First-principles data

r2SCAN-D4//ωB97X-D3(BJ) gives the reactant complex of the gas-phase ligand exchange MoH2Cl2 + BH3 → MoH3Cl + BH2Cl (triplet) (remark: not checked against measurements) a H_rel (298 K, separated reactants as zero) of -171.6 kJ mol⁻¹.

ωB97M-V//ωB97X-D3(BJ) predicts that the reactant complex of the gas-phase abstraction Hf(N(CH3)2)3Cp + H → Hf(CH3NCH2)(N(CH3)2)2Cp + H2 (doublet) (remark: not checked against measurements) has a H_rel (298 K, separated reactants as zero) of -33.3 kJ mol⁻¹.

r2SCAN-D4//ωB97X-D3(BJ) predicts that the post-reaction complex of the abstraction TiCl₄ + GeH₃ → TiCl₃ + GeH₃Cl in the gas phase (doublet) (remark: not checked against measurements) has a H_rel (298 K, separated reactants as zero) of -45.9 kJ mol⁻¹.

r2SCAN-D4//ωB97X-D3(BJ) predicts that the reactant complex of the gas-phase ligand exchange ScCl3 + BBr3 → ScBrCl2 + BBr2Cl (singlet) (remark: not checked against measurements) has a H_rel (298 K, separated reactants as zero) of -53.9 kJ mol⁻¹.

ωB97M-V//ωB97X-D3(BJ) predicts that the reactant complex of the gas-phase ligand exchange AlH(CH3)2 + Si(CH3)3(N(CH3)2) → AlH(N(CH3)2)(CH3) + Si(CH3)4 (singlet) (remark: not checked against measurements) has a H_rel (298 K, separated reactants as zero) of -110.8 kJ mol⁻¹.

ωB97M-V//ωB97X-D3(BJ) predicts that the prereaction complex for the ligand exchange Ga(C₂H₅)₃(g) + SiCl(CH₃)₃(g) → Ga(C₂H₅)₂Cl(g) + Si(CH₂CH₃)(CH₃)₃(g) (singlet) (remark: not checked against measurements) has a H_rel (298 K, separated reactants as zero) of -31.4 kJ mol⁻¹.

PBE0-D3(BJ)//ωB97X-D3(BJ) predicts that the reactant complex of the gas-phase protolysis TaH3Cp2 + CH3SH → TaH3(CH3S)Cp + CpH (singlet) (remark: not checked against measurements) has a H_rel (298 K, separated reactants as zero) of -17.7 kJ mol⁻¹.

ωB97M-V//ωB97X-D3(BJ) predicts that an intermediate complex in the gas-phase oxidative addition reaction of MoI₄ with N₂H₄ yielding Mo(NH₂)₂I₄ (triplet, with both the old and the new bonds) (remark: not checked against measurements) has a H_rel (298 K, separated reactants as zero) of -113.9 kJ mol⁻¹.

ωB97M-V//ωB97X-D3(BJ) gives an intermediate of the gas-phase protolysis TaI5 + (CH3)2NNH2 → Ta(CH3N(CH3)NH)I4 + HI (singlet, whose only reacting bonds are the old H-N and the new Ta-N) (remark: not checked against measurements) a H_rel (298 K, separated reactants as zero) of -37.0 kJ mol⁻¹.

ωB97M-V//ωB97X-D3(BJ) gives the InBrF₂···BBr₂F product complex formed by gas-phase ligand exchange between InF₃ and BBr₃ (singlet) (remark: not checked against measurements) a H_rel (298 K, separated reactants as zero) of -231.6 kJ mol⁻¹.

r2SCAN-D4//ωB97X-D3(BJ) predicts that the reactant complex of the gas-phase oxidative addition Rh(acac) + SiHCl3 → RhH(SiCl3)(acac) (triplet; acac: acetylacetonate) (remark: not checked against measurements; a ground state's spin is unsure) has a H_rel (298 K, separated reactants as zero) of -117.0 kJ mol⁻¹.

PBE0-D3(BJ)//ωB97X-D3(BJ) gives the RhH(PF₃)₃···HI precursor complex on the gas-phase oxidative-addition pathway to RhH₂I(PF₃)₃ (singlet) (remark: not checked against measurements) a H_rel (298 K, separated reactants as zero) of -48.2 kJ mol⁻¹.

r2SCAN-D4//ωB97X-D3(BJ) predicts that the reactant complex of the gas-phase protolysis Hf(CH3O)(NH2)3 + NH3 → Hf(NH2)4 + CH3OH (singlet) (remark: not checked against measurements) has a H_rel (298 K, separated reactants as zero) of -52.6 kJ mol⁻¹.

r2SCAN-D4//ωB97X-D3(BJ) predicts that the reactant complex of the gas-phase silylation Co(tmeda)Cl2 + SiHCl3 → Co(SiCl3)(tmeda)Cl + HCl (quartet; tmeda: tetramethylethylenediamine) (remark: not checked against measurements) has a H_rel (298 K, separated reactants as zero) of -18.5 kJ mol⁻¹.

PBE0-D3(BJ)//ωB97X-D3(BJ) gives the product complex of the gas-phase silylation Sc(N(CH3)2)3 + SiH4 → Sc(N(CH3)2)2(SiH3) + HN(CH3)2 (singlet) (remark: not checked against measurements) a H_rel (298 K, separated reactants as zero) of -50.7 kJ mol⁻¹.

PBE0-D3(BJ)//ωB97X-D3(BJ) gives an intermediate of the gas-phase silylation Ta(N(CH3)2)5 + SiH2Cl2 → Ta(N(CH3)2)4(SiHCl2) + HN(CH3)2 (singlet, whose only reacting bonds are the old Ta-N and the new H-N) (remark: not checked against measurements) a H_rel (298 K, separated reactants as zero) of 42.2 kJ mol⁻¹.

ωB97M-V//ωB97X-D3(BJ) predicts that the pre-reactive complex of the abstraction SiH₃N(CH₃)₂ + Br → SiH₂N(CH₃)₂ + HBr in the gas phase (doublet) (remark: not checked against measurements) has a H_rel (298 K, separated reactants as zero) of -49.2 kJ mol⁻¹.

ωB97M-V//ωB97X-D3(BJ) predicts that the reactant complex of the gas-phase ligand exchange NiCp(NO) + AlCl3 → NiCl(NO) + AlCpCl2 (singlet) (remark: not checked against measurements; spin-contaminated) has a H_rel (298 K, separated reactants as zero) of -52.6 kJ mol⁻¹.

PW6B95-D3(BJ)//ωB97X-D3(BJ) gives the product complex (PC) for Hf(CH₃O)₃I + HI → Hf(CH₃O)₂I₂ + CH₃OH (protolysis, gas phase) (singlet) (remark: not checked against measurements) a H_rel (298 K, separated reactants as zero) of -79.8 kJ mol⁻¹.

PBE0-D3(BJ)//ωB97X-D3(BJ) gives the product complex of the gas-phase protolysis ScCp3 + CH3OH → Sc(CH3O)Cp2 + CpH (singlet) (remark: not checked against measurements) a H_rel (298 K, separated reactants as zero) of -77.0 kJ mol⁻¹.

r2SCAN-D4//ωB97X-D3(BJ) gives the reactant complex for gas-phase abstraction from Ga(C₂H₅)₃ by CF₃ to give Ga(CH₃CH)(C₂H₅)₂ and CHF₃ (doublet) (remark: not checked against measurements) a H_rel (298 K, separated reactants as zero) of -78.1 kJ mol⁻¹.

r2SCAN-D4//ωB97X-D3(BJ) gives the reactant complex of the gas-phase reaction Ru(C2H5)Cp(CO)2 + Si(O)(OSiH3)2 → Ru(OSi(OSiH3)2(CH2CH3))Cp(CO)2 (singlet; second reactant: a molecular model of a silanone, which is an Si=O; surface modeled: silica) (remark: not checked against measurements) a H_rel (298 K, separated reactants as zero) of -59.9 kJ mol⁻¹.

PW6B95-D3(BJ)//ωB97X-D3(BJ) predicts that the product complex of the gas-phase ligand exchange Al(N(CH3)2)3 + Si2H6 → AlH(N(CH3)2)2 + CH3N(CH3)SiH2SiH3 (singlet) (remark: not checked against measurements) has a H_rel (298 K, separated reactants as zero) of -56.6 kJ mol⁻¹.

ωB97M-V//ωB97X-D3(BJ) gives the reactant-complex minimum on the gas-phase potential energy surface for the protolysis TaI₅ + HN(CH₃)₂ → Ta(N(CH₃)₂)I4 + HI (singlet) (remark: not checked against measurements) a H_rel (298 K, separated reactants as zero) of -115.0 kJ mol⁻¹.

ωB97M-V//ωB97X-D3(BJ) gives an intermediate of the gas-phase ligand exchange Ti(N(CH3)2)3Cp + AlH3 → TiH(N(CH3)2)3 + AlH2Cp (singlet, with both the old and the new bonds) (remark: not checked against measurements) a H_rel (298 K, separated reactants as zero) of -15.6 kJ mol⁻¹.

ωB97M-V//ωB97X-D3(BJ) gives an intermediate in the gas-phase ligand metathesis Rh(CH₃)₃F₃ + Al(CH₃)₃ → Rh(CH₃)₄F₂ + Al(CH₃)₂F (doublet, whose only reacting bonds are the old Rh-F and the new Al-F) (remark: not checked against measurements; a species has a lower, rearranged form) a H_rel (298 K, separated reactants as zero) of -338.5 kJ mol⁻¹.

r2SCAN-D4//ωB97X-D3(BJ) predicts that the product complex of the gas-phase protolysis TaCp(CO)4 + HCl → TaCl(CO)4 + CpH (singlet) (remark: not checked against measurements) has a H_rel (298 K, separated reactants as zero) of 26.7 kJ mol⁻¹.

PW6B95-D3(BJ)//ωB97X-D3(BJ) predicts that the reactant complex of the gas-phase insertion NbH3Cp2 + SiCl2 → NbH2(SiHCl2)Cp2 (singlet) (remark: not checked against measurements) has a H_rel (298 K, separated reactants as zero) of -89.9 kJ mol⁻¹.

r2SCAN-D4//ωB97X-D3(BJ) gives the product complex of the gas-phase protolysis Ni(Me-amd)2 + HI → Ni(Me-amd)I + HMe-amd (singlet; HMe-amd: N,N'-dimethylacetamidine, Me-amd: N,N'-dimethylacetamidinate) (remark: not checked against measurements) a H_rel (298 K, separated reactants as zero) of -164.6 kJ mol⁻¹.

PW6B95-D3(BJ)//ωB97X-D3(BJ) predicts that an intermediate of the gas-phase ligand exchange Nb((CH3)3CN)(N(CH3)2)3 + BCl3 → Nb((CH3)3CN)(N(CH3)2)2Cl + BCl2N(CH3)2 (singlet, with both the old and the new bonds) (remark: not checked against measurements) has a H_rel (298 K, separated reactants as zero) of -184.5 kJ mol⁻¹.

r2SCAN-D4//ωB97X-D3(BJ) gives the product complex of the gas-phase ligand exchange Mo((CH3)3CN)2(N(CH3)2)2 + AlH(CH3)2 → MoH((CH3)3CN)2(N(CH3)2) + Al(N(CH3)2)(CH3)2 (singlet) (remark: not checked against measurements) a H_rel (298 K, separated reactants as zero) of -199.1 kJ mol⁻¹.

PBE0-D3(BJ)//ωB97X-D3(BJ) gives the IrH(PF₃)₃···HI precursor complex on the gas-phase oxidative-addition pathway to IrH₂I(PF₃)₃ (singlet) (remark: not checked against measurements) a H_rel (298 K, separated reactants as zero) of -56.1 kJ mol⁻¹.